{"compound": "Al2NiSc", "space_group": "Cmcm", "system": "(111) top surface, current along [1-10], single crystal with fully diffuse surfaces", "method": "r2SCAN + a Boltzmann size-effect model", "remark": "not checked against measurements; its bulk resistivity comes from a calculation that missed its lab check", "electrical resistivity as a 5 nm thin film at 295 K [micro-ohm cm]": 36.3, "electrical resistivity as a 10 nm thin film at 295 K [micro-ohm cm]": 27.9, "electrical resistivity as a 20 nm thin film at 295 K [micro-ohm cm]": 23.6}
{"compound": "orthorhombic Cu₃Al", "space_group": "Pmmn, No. 59", "system": "(010) top surface, in-plane current perpendicular to [100], single crystal, fully diffuse surfaces, setting with a < b", "method": "r2SCAN + a Boltzmann size-effect model", "remark": "not checked against measurements; its bulk resistivity comes from a calculation that missed its lab check", "electrical resistivity as a 5 nm thin film at 295 K [micro-ohm cm]": 13.9, "electrical resistivity as a 10 nm thin film at 295 K [micro-ohm cm]": 9.64, "electrical resistivity as a 20 nm thin film at 295 K [micro-ohm cm]": 7.30}
{"compound": "NiAs-type PtBi", "space_group": "P63/mmc", "system": "averaged over orientations, single crystal with fully diffuse surfaces", "method": "r2SCAN + spin-orbit coupling + a Boltzmann size-effect model", "remark": "not checked against measurements; its bulk resistivity comes from a calculation that missed its lab check", "electrical resistivity as a 5 nm thin film at 295 K [micro-ohm cm]": 26.6, "electrical resistivity as a 10 nm thin film at 295 K [micro-ohm cm]": 21.2, "electrical resistivity as a 20 nm thin film at 295 K [micro-ohm cm]": 18.3, "electrical resistivity as a 50 nm thin film at 295 K [micro-ohm cm]": 16.7}
{"compound": "rock salt TaC", "system": "single-crystalline, (110) top surface, in-plane current with I ⟂ [11̄0], specularity parameter p = 0 at all surfaces", "method": "r2SCAN + a Boltzmann size-effect model", "remark": "not checked against measurements; its bulk resistivity comes from a calculation that missed its lab check; the phonons aren't converged", "electrical resistivity as a 5 nm thin film at 295 K [micro-ohm cm]": 25.7, "electrical resistivity as a 10 nm thin film at 295 K [micro-ohm cm]": 23.3, "electrical resistivity as a 20 nm thin film at 295 K [micro-ohm cm]": 22.1}
{"compound": "β-LiAl", "space_group": "Fd-3m", "system": "(110) top surface, current in that plane and perpendicular to [1-10], single crystal with fully diffuse surfaces", "method": "r2SCAN + a Boltzmann size-effect model", "remark": "not checked against measurements; its bulk resistivity comes from a calculation that missed its lab check", "electrical resistivity as a 5 nm thin film at 295 K [micro-ohm cm]": 81.9, "electrical resistivity as a 10 nm thin film at 295 K [micro-ohm cm]": 61.8, "electrical resistivity as a 20 nm thin film at 295 K [micro-ohm cm]": 50.5}
{"compound": "rock salt NbC", "space_group": "Fm3̄m, No. 225", "system": "J ∥ [110] on (001), single crystal, Fuchs-Sondheimer-type diffuse surfaces with p = 0", "method": "r2SCAN + a Boltzmann size-effect model", "remark": "not checked against measurements; its bulk resistivity comes from a calculation that missed its lab check", "electrical resistivity as a 5 nm thin film at 295 K [micro-ohm cm]": 28.7, "electrical resistivity as a 10 nm thin film at 295 K [micro-ohm cm]": 26.6, "electrical resistivity as a 20 nm thin film at 295 K [micro-ohm cm]": 25.6}
{"compound": "breithauptite (NiSb)", "system": "single-crystalline, (0001) top surface, in-plane current with I ⟂ [112̄0], specularity parameter p = 0 at all surfaces", "method": "r2SCAN + a Boltzmann size-effect model", "remark": "not checked against measurements; its bulk resistivity comes from a calculation that missed its lab check", "electrical resistivity as a 5 nm thin film at 295 K [micro-ohm cm]": 22.2, "electrical resistivity as a 10 nm thin film at 295 K [micro-ohm cm]": 15.0, "electrical resistivity as a 20 nm thin film at 295 K [micro-ohm cm]": 11.2}
{"compound": "tetragonal YAu₂", "space_group": "I4/mmm, No. 139", "system": "J ∥ [11̄0] on (111), single crystal, Fuchs-Sondheimer-type diffuse surfaces with p = 0", "method": "r2SCAN + a Boltzmann size-effect model", "remark": "not checked against measurements; its bulk resistivity comes from a calculation that missed its lab check", "electrical resistivity as a 5 nm thin film at 295 K [micro-ohm cm]": 30.9, "electrical resistivity as a 10 nm thin film at 295 K [micro-ohm cm]": 21.6, "electrical resistivity as a 20 nm thin film at 295 K [micro-ohm cm]": 16.6}